{"formula": "monoclinic HfO2", "sg": "P21/c", "case": "Fe on Hf's site, net spin 6 μB at charge +2 and 5 μB at charge +1", "xc": "HISS", "remark": "the same atoms are lower as another defect; the spin is unsure; the host also self-traps holes; such values missed their lab check", "vertical photoionization energy (hole release from charge +2) [eV]": 2.15}